| Crystal | Space group | Case | Theory | Remark | Result | lab value |
|---|---|---|---|---|---|---|
| orthorhombic ErMn₂O₅ | Pbam | - | r2SCAN+U | 4f moments left out | site magnetic moment (max.) 3.27 μ_B; saturation magnetic polarisation J_s 0.00 T; FM stabilisation energy against the most favourable competing order -8 meV per magnetic atom | ErMn2O5 (phase not stated): ordered moment 6.9 μB (for Er, 1.5 K, sinusoidal order, neutron diffraction) |
| orthorhombic ScRh₄Si₂ | Pnma | (410) face | r2SCAN | - | adsorption energy of intact N₂ (r²SCAN) -1.01 eV | - |
| orthorhombic Cu₂GeTeS₂ | Imm2 | temperature: 300 | Boltzmann equation in PET-MAD, on a structure that the potential relaxed and DFT didn't | - | relative coherence contribution to the lattice thermal conductivity at 300 K (BTE, machine-learned potential) 2.07 %; fractional four-phonon scattering rate Γ_4/Γ_tot of heat-carrying phonons at 300 K from the Boltzmann transport equation (BTE) using an ML interatomic potential 19.1 %; MFP below which phonons contribute 50% of κ_lat at 300 K (ML potential, BTE) 96.7 nm; κ_L along a at 300 K (MLIP, BTE) 5.77 W/m·K; lattice contribution to the thermal conductivity along b at 300 K (Boltzmann transport, ML interatomic potential) 4.17 W/m·K; c-axis phonon thermal conductivity κ_ph at T = 300 K (Boltzmann transport equation, MLFF) 4.07 W/m·K | - |
| trigonal Fe₇Ni₂ | P3̄m1 | (011̄3) face | r2SCAN | on (01−13), C next to Fe and Ni, H to Fe | final-state energy for CH₄ dissociation onto adjacent sites (r2SCAN) -0.26 eV | - |
| UMoSi | Pnma | (210) surface | r2SCAN | - | surface energy per unit area 2.07 J/m2 | - |
| Mg16HfTi7O32 | C2 | (001) surface | r2SCAN | may be polar | surface energy per unit area 2.05 J/m2 | - |
| Mn3Pd7 | Cmmm | - | r2SCAN | the magnetic order is undecided | site magnetic moment (max.) 4.19 μ_B; saturation magnetic polarisation J_s 0.37 T; absolute value of the spin polarization at E_F 7 %; FM stabilisation energy against the most favourable competing order -52 meV per magnetic atom | - |
| rhombohedral Zr₂FeCo₃ | R3̄m | - | r2SCAN | - | bulk elastic modulus 157 GPa | - |